How well do first-principles methods describe In3Se4 (R-3m)?

### Lattice constant c
| source | value | notes |
|---|---|---|
| r²SCAN+D3(BJ) | 38.28 Å | calculated |
| rVV10 | 38.16 Å | calculated |
| r²SCAN+rVV10 | 38.11 Å | calculated |
| measured | 39.59 Å | layered rhombohedral |

### Lattice constant a
| source | value | notes |
|---|---|---|
| r²SCAN+rVV10 | 4.003 Å | calculated |
| r²SCAN+D3(BJ) | 3.995 Å | calculated |
| rVV10 | 4.09 Å | calculated |
| measured | 3.964 Å | layered rhombohedral |